Simulation summary

Co substituting for Ca (Co_Ca) in orthorhombic CaTiO₃ (Pnma) (substituted fraction x = 1/8) was studied in r2SCAN (remark: doubtful: it includes the strain energy of another functional's geometry), where its substitutional energy equals 5.52 eV.
Within PBEsol, Au substituting for Zn in wurtzite ZnTe (P63mc) (1 in 18) is found to have a substitutional energy of 1.30 eV.
Sn substituting for Ga (site 1 of 3) in InGa3S4 (R3m) (1 in 12) was studied in HSE06+D3(BJ) (remark: doubtful: it includes the strain energy of another functional's geometry), where its substitutional energy equals 2.22 eV.
Sb substituting for Sn (Sb_Sn) (9-fold site) in Ca₃Ni₂Sn₄ (C2/m) (substituted fraction x = 1/16) was studied in HSE06, where its substitutional energy equals -0.45 eV.
Within MACE-MPA-0 (machine-learned potential), Ni substituting for Au (Ni_Au) (next to 4 Au and 8 Pd) in TiPd₄Au₃ (C2/m) (substituted fraction x = 1/12) is found to have a substitutional energy of 0.59 eV.
O substituting for C (O_C) in Ti₂C (I4₁/amd) (substituted fraction x = 1/8) was studied in r2SCAN, where its substitutional energy equals -3.34 eV.
Within r²SCAN+SOC, Y substituting for Mg (Y_Mg) (4-fold site) in Mg₂SiO₄ (Cmc2₁) (substituted fraction x = 1/12) is found to have a substitutional energy of 2.08 eV.
Within HSE06, Nb substituting for V in Zr2V3Cr (R-3m) (1 in 12) is found to have a substitutional energy of 0.12 eV.
Within optB88-vdW, Pd substituting for Al (Pd_Al) in zinc-blende AlP (F4̄3m) (substituted fraction x = 1/27) (remark: doubtful: it includes the strain energy of another functional's geometry) is found to have a substitutional energy of 2.66 eV.
Within PET-OMAD-S (machine-learned potential), In substituting for Al (In_Al) in ordered Ga₀.₇₅Al₀.₂₅P (C222₁) (substituted fraction x = 1/8) is found to have a substitutional energy of 0.85 eV.
Ag substituting for Au (Ag_Au) in Sc₂AuAl₃ (R3̄m) (substituted fraction x = 1/8) was studied in PBEsol, where its substitutional energy equals 0.98 eV.
Si substituting for Sn (Si_Sn) (next to 2 Ge and 2 Sn) in ordered Sn₀.₄Ge₀.₆ (C2) (substituted fraction x = 1/12) was studied in r2SCAN, where its substitutional energy equals 0.21 eV.